DFT results

## CrVTiSb₃ (space group P6̄c2)
DFT-r2SCAN results
bulk modulus: 83 GPa

## TaNb2Te5 (space group C2/m)
r²SCAN+rVV10 results
density: 7.83 g/cm³
energy above competing phases: 9 meV/atom
cohesive energy: 4.80 eV/atom
states at Fermi level: 0.35 per eV per atom

## CuB₂O₄ (space group Pc)
r²SCAN+U results
theoretical least direct gap: 1.97 eV
experiment: CuB2O4 (I-42d): optical gap = 3.8 eV (onset of charge-transfer absorption; weaker crystal-field absorption at 1.35-2.5 eV)

## Ru₂CoFeSc₂Sb₂ (space group P4̄m2)
DFT-r2SCAN results
largest atomic moment: 1.36 μB
magnetisation: 0.00 T
size of the spin polarisation at Fermi level: 0.00 %
lead of parallel spins over the best other order: -16 meV per magnetic atom

## AlBO₃ (space group C2/c)
r²SCAN, under hydrostatic pressure results
bulk modulus under hydrostatic pressure: 263 GPa

## Rh₃Sc₃P₂S (space group P6̄2m)
DFT-r2SCAN results
volume: 15.2 Å³ per atom

## RuNi₃Sb₃ (space group Cc)
r²SCAN+rVV10 results
volume: 16.2 Å³ per atom

## PdNbS₃ (space group P2₁/m)
r²SCAN+rVV10 results
density: 5.36 g/cm³
energy above competing phases: 173 meV/atom
cohesive energy: 4.85 eV/atom
states at Fermi level: 0.62 per eV per atom

## Pb3Fe4O9 (space group R-3), (02-21) surface
r²SCAN+U results
remark: perhaps lowered by a distortion
surface energy: 0.76 J/m²

## Ti₂La₄O₉ (space group P2/c)
r²SCAN+U results
largest atomic moment: 0.63 μB
magnetisation: 0.06 T

## TiSc₂SrS₆ (space group R3̄)
DFT-r2SCAN results
volume: 24.5 Å³ per atom

## YRbO₂ (space group R3̄m)
DFT-r2SCAN results
bulk modulus: 88 GPa

## NbSnF₆ (space group C2/m)
r²SCAN+rVV10 results
density: 4.98 g/cm³
energy above competing phases: 14 meV/atom
cohesive energy: 4.93 eV/atom

## chalcopyrite AlAgSe₂
r²SCAN+rVV10 results
energy of formation: -0.71 eV per atom

## Zn₂PbO₄ (space group Imma)
DFT-r2SCAN results
shear modulus: 55 GPa
Young's modulus: 147 GPa

## Bi₄Se₅ (space group P2₁/m)
r²SCAN+rVV10 results
volume: 29.5 Å³ per atom

## TcPb₂O₄ (space group P4₂/mbc)
DFT-r2SCAN results
volume: 16.8 Å³ per atom

## CaSn3Ta2O12 (space group P2/c)
r²SCAN+rVV10 results
density: 7.25 g/cm³
cohesive energy: 6.15 eV/atom

## MoGdO₃ (space group Pnma)
r²SCAN+U results
remark: the magnetic order is undecided
largest atomic moment: 6.84 μB
magnetisation: 0.00 T
lead of parallel spins over the best other order: -52 meV per magnetic atom

## Zn₂S₃ (space group I2₁2₁2₁)
r²SCAN+rVV10 results
density: 3.62 g/cm³
energy above competing phases: 248 meV/atom
cohesive energy: 3.05 eV/atom

## Sc₂SeS (space group R3m)
DFT-r2SCAN results
volume: 19.0 Å³ per atom

## Ti2OsO6 (space group P21/c)
r²SCAN+U results
energy of formation: -2.56 eV per atom

## Re₂ScC₂(011̄1) slab (space group P3̄m1)
DFT-r2SCAN results
surface energy: 2.32 J/m²

## InAcSeS (space group I4̄m2)
DFT-HSE06 results
theoretical band gap: 0.60 eV

## Co₄Cu₃O₇ (space group R3m)
DFT-r2SCAN results
largest atomic moment: 2.14 μB
magnetisation: 0.00 T
lead of parallel spins over the best other order: -165 meV per magnetic atom

## Mn₄SrRb₂P₄ (space group R3̄m)
r²SCAN+rVV10 results
density: 3.48 g/cm³
energy above competing phases: 94 meV/atom
cohesive energy: 3.60 eV/atom
states at Fermi level: 0.22 per eV per atom

## V₂Al₂O₇(2̄ 4 1) slab (space group P1̄)
DFT-r2SCAN results
surface energy: 0.97 J/m²

## WMg₃O₆ (space group R3̄), no spin
DFT-r2SCAN results
density: 5.40 g/cm³
cohesive energy: 5.76 eV/atom

## Be₃Ni₈Mn₂Th₄Si₃As₄N₄ (space group I4/mmm)
DFT-r2SCAN results
largest atomic moment: 3.84 μB
magnetisation: 0.00 T
size of the spin polarisation at Fermi level: 0.00 %
lead of parallel spins over the best other order: -496 meV per magnetic atom

## V₆LiOF₂₃ (space group Cm)
r²SCAN+U+rVV10 results
energy of formation: -2.94 eV per atom

## Cu8In6RhSnO16 (space group P1)
DFT-r2SCAN results
remark: the magnetic order is undecided
largest atomic moment: 0.95 μB
magnetisation: 0.03 T
size of the spin polarisation at Fermi level: 27 %

## MnRuO₇S (space group C222₁)
r²SCAN+U+rVV10 results
volume: 12.3 Å³ per atom